First-principles data

Task: estimate the DD-PBE0 on HSE06 geometries result for the N_O-N_O complex in theta-aluminium oxide (charge +1, spin 1/2, on the O site with 3 Al at a mean 1.79 Å and the O site with 3 Al at a mean 1.79 Å, about C2h symmetry, nucleus: Al with 3 O at 1.73 to 1.76 Å and 1 N at 1.99 Å, 1.99 Å from the atom with the most spin, mean of 4 alike) (remark: this charge is never the stable one; the isotropic part lacks core polarization).
Answer: ²⁷Al Fermi contact coupling A_iso 47.5 MHz and ²⁷Al anisotropic hyperfine constant b (A∥ = a + 2b) 7.48 MHz

Q: What does HSE06 on r2SCAN geometries give for an O atom (bonded to 3 In and 1 Ga; 3.37 Å from the defect) at an O vacancy with one H 2.3 Å away (charge -1; as H on metal; the missing O was bonded to 1 In, 1 Ga and 1 Zn; the metals nearest to the vacant site are Ga at 1.6 Å, In at 1.8 Å, Zn at 2.6 Å, Zn at 2.9 Å and Ga at 3.4 Å) in amorphous phase of In-Ga-Zn-O with 2:1:1 cation stoichiometry (remark: such values missed their lab check; a learned potential made the glass; metals trap two of the electrons, and in HSE06 such forms are almost never as stable as charge +1)?
A: The C_Q(¹⁷O) is -2.49 MHz.

Q: What does r2SCAN+rVV10 give for the reaction O-AlH2(NMe3)* + NH3 → O-AlH(NH2)(NMe3)* + H2 (co-reactant's ligand exchange; following O-H* + AlH3(NMe3) → O-AlH2(NMe3)* + H2; the grafted Al is bonded to one O of the surface) on α-cristobalite SiO2(101) surface with 4.9 single silanol groups/nm² (1.63 nm² cell) (remark: this method missed its lab check on barriers; a barrierless path may exist)?
A: The activation energy from the adsorbed state is 0.47 eV, the relative energy of the TS (separated reactants = 0) is -0.26 eV and the reverse activation energy relative to the adsorbed products is 0.80 eV.

Task: estimate the r2SCAN+rVV10 result for the reaction In-O + HBr → In-Br + H-O of one molecule with one In-O bond in InGaZnO4 with an amorphous structure (at one 2.19 Å bond picked as typical, with the attacked In bonded to 6 O, and the leaving O to 4 In at angles of 108°, 112° and 139° to the bond, in the product) (remark: a learned potential made the glass; other bonds change too; the molecule falls apart with no barrier; the attacked bond doesn't fully break).
Answer: partial charge of the attacked indium from Bader analysis 1.94 e, q_Bader(leaving O) -1.25 e, partial charge (Bader) on the molecule's Br -0.58 e and Bader charge q(H) of the transferred atom 0.54 e

Task: estimate the HSE06 hybrid DFT result for an O vacancy with 2 H atoms added near the interface between SiO2 and the polar faces of GaN (0.7 Å into the amorphous SiO2 from interface 1, the Ga face, (0001), of GaN against SiO2) (remark: one site in one model).
Answer: integrated spin density in charge state +2 0.00 μ_B

Q: What does harmonic transition-state theory on rev-vdW-DF2 give for the reaction RhCl(CO)2* → RhCl(CO)* + CO* on Rh(211) precovered with 7.5 O per nm² (1.07 nm² cell) (remark: this method missed its lab check on clean surfaces' barriers; the layer rearranges into a higher form than its reference, and a lower one may exist; the barrier may be too high, as the path starts above the reactants' lowest state; may be too fast, as any rise to the separated fragments isn't counted)?
A: The 200 °C forward rate constant, log10(k/s⁻¹) is 8.2, the 300 °C forward rate constant, log10(k/s⁻¹) is 9.1 and the 400 °C forward rate constant, log10(k/s⁻¹) is 9.8.

Task: estimate the optB86b-vdW result for MoSSe bilayer sliding from AbA BcB to AbA CaC stacking, lower layer S-Mo-Se and upper layer Se-Mo-S from the bottom (under a vertical pressure of 8 GPa, sites lettered from the bottom, anions in capitals) (remark: not checked against measurements; sensitive to the choice of valence shells).
Answer: γ_DW (shear, Frenkel-Kontorova) 1.792 eV/nm, tensile domain wall energy γ_DW from the Frenkel-Kontorova model 2.877 eV/nm and domain wall (DW) width (tensile type, Frenkel-Kontorova estimate) 3.16 nm

Q: What does r2SCAN meta-GGA give for the N_Se defect in zinc(II) selenide (charge -1, Td symmetry, atom: the defect's N, with 4 Zn as neighbours)?
A: The Einstein frequency along the stiffest axis (all other atoms fixed) is 523 cm^-1, the second-highest vibrational wavenumber from the single-atom partial Hessian (all other atoms frozen) is 523 cm^-1 and the Einstein-oscillator wavenumber ν̃_E for one atom vibrating along its axis of smallest force constant in an otherwise rigid lattice is 523 cm^-1.

Task: estimate the r2SCAN meta-GGA result for substitutional Sb on the P site at the P-core 30° Shockley partial in indium(III) phosphide in F-43m (Burgers vector 1/6⟨112⟩, line along ⟨110⟩, glide plane (111), core structure: glide set, with its core atoms paired along the line, one defect per 16.7 Å of line) (remark: this method missed its lab check in Si).
Answer: defect–dislocation binding energy at E_F = E_V + 0.49 eV, positive for attraction 0.27 eV and defect–dislocation binding energy at E_F = E_V + 0.99 eV, positive for attraction 0.30 eV

Task: estimate the r2SCAN meta-GGA result for Sb on Si's site near the interface of SiO2 on the polar faces of 4H-SiC (1.3 Å into the 4H-SiC from interface 2, the C face, (000-1), of 4H-SiC against SiO2, at a site bonded to 4 C, Fermi level at the VBM of 4H-SiC, against rhombohedral Sb and Si) (remark: one site in one model; not checked against measurements).
Answer: defect formation energy E_f for q = +1 2.49 eV and defect formation energy E_f for q = 0 5.55 eV

Task: estimate the r2SCAN meta-GGA result for an O atom (bonded to 1 In, 2 Ga and 1 Zn; 3.62 Å from the defect) at an O vacancy holding one H (charge +1; as H on metal; the missing O was bonded to 2 Ga and 1 Zn; nearest metals Ga at 1.7 Å, Ga at 2.2 Å, Zn at 2.7 Å, Ga at 2.9 Å and Ga at 3.5 Å) in amorphous phase of In-Ga-Zn-O with 1:4:1 cation stoichiometry (remark: such values missed their lab check; a learned potential made the glass).
Answer: C_Q(¹⁷O) 5.09 MHz and electric field gradient asymmetry parameter 0.73

Task: estimate the r2SCAN with HSE06 band edges result for the Co_Ti defect in PZT 50/50 in R3m (with the pure elements as reservoirs) (remark: not checked against measurements).
Answer: E_form (E_F at midgap) 6.75 eV and favoured charge state with the Fermi energy at the middle of the band gap -1 e